compound	symmetry	system	theory	remark	result
monoclinic HfO2	#14	F interstitial (F_{i}), charge -1, atom: O with 3 Hf at 2.06 to 2.11 Å, 1 F at 2.25 Å and 2 O at 2.47 to 2.64 Å, 2.2 Å from the defect	r²SCAN	-	Bader charge of O (ground state) -1.27 e; change in the Bader charge of O (from the perfect crystal) 0.02 e
α-cristobalite SiO2(101) slab terminated by 2.4 Me3SiO and 2.4 OH groups per nm² of surface	-	surface O atom (bonded to H and Si, and to Ga of the adsorbate; 3.4 Å below the adsorbate-free surface's top heavy atom) beside intact adsorbed GaMe3, θ = 0.61 nm⁻²	r²SCAN on r²SCAN+rVV10 geometries	one of several forms of this termination	Bader charge of O (ground state) -1.47 e; Bader charge of O (with the core hole, counting its charge) -1.02 e
amorphous Al2O3 with 7.2 OH per nm²	-	surface O atom (bonded to 3 Al, and to In of the adsorbate; 1.8 Å below the adsorbate-free surface's top heavy atom) beside intact adsorbed InCl3, coverage 0.90 per nm²	r²SCAN on r²SCAN+rVV10 geometries	one small patch, and a learned potential made the glass; the surface is metastable, as it has a lower form; a bond of the surface opens	Bader charge of O (ground state) -1.60 e; Bader charge of O (with the core hole, counting its charge) -0.94 e